Simulation summary

crystal, space group, theory, "proportion of κ_L due to wave-like phonon tunnelling at 300 K (Boltzmann equation, r2SCAN) [%]", "κ_L,max/κ_L,min (r2SCAN, 300 K)", lowest directional κ_L at 300 K (r2SCAN) [W/m-K], mean fractional phonon linewidth ⟨Γ/ω⟩ at T = 300 K from r²SCAN [%], Tr(κ_L)/3 at 300 K from DFT (r2SCAN) and the Boltzmann transport equation [W/m-K]
monoclinic MgBe₂Se₃, "Cc, #9", Boltzmann equation in r²SCAN, 0.98, 1.06, 18.99, 0.6, 19.42